Computed values

amorphous indium-zinc oxide (5:1 In:Zn), In atom (bonded to 5 O; to 6 O without the defect; 2.38 Å from the defect) at an O vacancy (charge +2; the missing O was bonded to 3 In; nearest metals In at 2.3 Å, In at 2.4 Å, In at 2.4 Å, In at 3.2 Å and In at 3.5 Å); DFT-r2SCAN (remark: such values missed their lab check, which had only other elements; a learned potential made the glass); quadrupole coupling C_Q of ¹¹⁵In: 220 MHz; field-gradient asymmetry η: 0.85
amorphous In2O3, In atom (bonded to 6 O; 3.95 Å from the defect) at an O vacancy (charge 0; the missing O was bonded to 4 In; nearest metals In at 1.9 Å, In at 2.1 Å, In at 2.3 Å, In at 2.8 Å and In at 3.9 Å); DFT-r2SCAN (remark: such values missed their lab check, which had only other elements; a learned potential made the glass; the structure isn't a minimum in HSE06; it may ionize in a larger cell); quadrupole coupling C_Q of ¹¹⁵In: -150 MHz; field-gradient asymmetry η: 0.68
amorphous indium-gallium oxide (3:1 In:Ga), In atom (bonded to 7 O at 2.11 to 2.64 Å), quenched structure 7, no defects; r2SCAN with semicore states (remark: such values missed their lab check, which had only other elements; a learned potential made the glass); quadrupole coupling C_Q of ¹¹⁵In: 287 MHz
non-crystalline In–Ga–Zn oxide with [In]:[Ga]:[Zn] = 1:1:2, In atom (bonded to 4 O; 3.64 Å from the defect) at an O vacancy (charge 0; the missing O was bonded to 2 Ga and 1 Zn; nearest metals Zn at 1.5 Å, Ga at 1.8 Å, Ga at 2.1 Å, Zn at 3.1 Å and Zn at 3.3 Å); LAK on r2SCAN geometries (remark: such values missed their lab check, which had only other elements; a learned potential made the glass; includes a lasting rearrangement of the glass; the sign means little, as η is near 1); quadrupole coupling C_Q of ¹¹⁵In: -199 MHz
amorphous In-Ga-Zn oxide (In:Ga:Zn = 10:1:1), In atom (neighbours O at 2.09, 2.17, 2.19 and 2.22 Å; H at 1.74 Å; nearest metal In at 3.27 Å; 1.74 Å from the defect) at interstitial H (charge -1; as H on metal; nearest metals In at 1.7 Å, In at 2.0 Å, In at 3.1 Å, In at 3.5 Å and Ga at 3.7 Å); DFT-r2SCAN (remark: such values missed their lab check, which had only other elements; a learned potential made the glass; usually not the lowest form at this charge); quadrupole coupling C_Q of ¹¹⁵In: -279 MHz; field-gradient asymmetry η: 0.23
amorphous In-Ga-Zn oxide (In:Ga:Zn = 3:2:1), In atom (bonded to 5 O and 1 H; to 6 O without the defect; 2.02 Å from the defect) at an O vacancy holding one H (charge +1; as H on metal; the missing O was bonded to 1 In, 1 Ga and 1 Zn; nearest metals Ga at 1.7 Å, In at 2.0 Å, Zn at 3.2 Å, Ga at 3.2 Å and In at 3.7 Å); HSE06 on r2SCAN geometries (remark: such values missed their lab check, which had only other elements; a learned potential made the glass; includes a lasting rearrangement of the glass); quadrupole coupling C_Q of ¹¹⁵In: 235 MHz
amorphous indium-gallium oxide (2:1 In:Ga), In atom (neighbours O at 2.13, 2.16, 2.19 and 2.20 Å; H at 1.83 Å; nearest metal Ga at 3.04 Å; 1.82 Å from the defect) at an O vacancy holding one H (charge -1; as H on metal; the missing O was bonded to 4 In; nearest metals In at 2.0 Å, In at 2.2 Å, In at 2.4 Å, In at 2.6 Å and Ga at 3.4 Å); DFT-r2SCAN (remark: such values missed their lab check, which had only other elements; a learned potential made the glass; it may ionize in a larger cell; metals trap two of the electrons, and in HSE06 such forms are almost never as stable as charge +1; includes a lasting rearrangement of the glass); quadrupole coupling C_Q of ¹¹⁵In: -183 MHz; field-gradient asymmetry η: 0.87
non-crystalline In–Ga–Zn oxide with [In]:[Ga]:[Zn] = 4:1:1, In atom (bonded to 6 O; 3.70 Å from the defect) at an O vacancy holding one H (charge +1; as H on metal; the missing O was bonded to 3 In; nearest metals In at 2.1 Å, In at 2.2 Å, In at 2.9 Å, In at 3.7 Å and In at 3.7 Å); DFT-r2SCAN (remark: such values missed their lab check, which had only other elements; a learned potential made the glass); quadrupole coupling C_Q of ¹¹⁵In: -92 MHz; field-gradient asymmetry η: 0.71
amorphous indium-gallium oxide (1:5 In:Ga), In atom (bonded to 6 O; 3.46 Å from the defect) at interstitial H (charge -1; as H on metal; nearest metals Ga at 1.5 Å, Ga at 2.2 Å, Ga at 2.6 Å, Ga at 3.2 Å and Ga at 3.3 Å); LAK on r2SCAN geometries (remark: such values missed their lab check, which had only other elements; a learned potential made the glass; usually not the lowest form at this charge); quadrupole coupling C_Q of ¹¹⁵In: 239 MHz
amorphous indium-zinc oxide (1:2 In:Zn), In atom (bonded to 5 O and 1 H; to 5 O without the defect; 1.92 Å from the defect) at interstitial H (charge -1; as H on metal; nearest metals Zn at 1.9 Å, In at 1.9 Å, Zn at 1.9 Å, Zn at 3.2 Å and Zn at 3.2 Å); DFT-r2SCAN (remark: such values missed their lab check, which had only other elements; a learned potential made the glass; usually not the lowest form at this charge; includes a lasting rearrangement of the glass); quadrupole coupling C_Q of ¹¹⁵In: 283 MHz; field-gradient asymmetry η: 0.42
non-crystalline In–Ga–Zn oxide with [In]:[Ga]:[Zn] = 2:3:1, In atom (bonded to 5 O; 3.27 Å from the defect) at an O vacancy holding two H (charge +2; as one H on metal and a hydroxyl; the missing O was bonded to 2 In and 1 Ga; nearest metals Ga at 1.8 Å, In at 2.1 Å, In at 2.5 Å, Ga at 2.9 Å and Zn at 3.1 Å); LAK on r2SCAN geometries (remark: such values missed their lab check, which had only other elements; a learned potential made the glass); quadrupole coupling C_Q of ¹¹⁵In: 279 MHz
non-crystalline In–Ga–Zn oxide with [In]:[Ga]:[Zn] = 5:1:3, In atom (bonded to 5 O at 2.07 to 2.29 Å) (the higher in coupling of 2 such), quenched structure 6, no defects; LAK on r2SCAN geometries (remark: such values missed their lab check, which had only other elements; a learned potential made the glass); quadrupole coupling C_Q of ¹¹⁵In: 194 MHz